{"formula": "YHg2Al2", "sg": "I4/mmm", "xc": "LDA", "electronic DOS in a window of about ±0.2 eV centered on the Fermi energy [states/eV per atom]": 0.260}
{"formula": "ZrSnPt₃Se₁₀", "sg": "P3m1", "case": "+0.8% equibiaxial strain in (0001)", "xc": "HSE06+D3(BJ)", "calculated band gap [eV]": 0.00}
{"formula": "Ti₃TaC₂N₂", "sg": "R3̄m", "case": "+1.5% equibiaxial strain in (101̄0)", "xc": "PBEsol", "cell length a [Å]": 3.032, "cell length c [Å]": 30.13, "theoretical density [g/cm³]": 7.728, "average nearest-neighbor distance [Å]": 2.137, "shortest Ta–neighbor distance in the first coordination shell [Å]": 2.194, "longest Ta bond length in the first coordination shell [Å]": 2.208}
{"formula": "Ta₂Se₅", "sg": "Pmmn", "case": "-1% equibiaxial strain in (001)", "xc": "r2SCAN+D3(BJ)", "m_e* [m₀]": 0.49}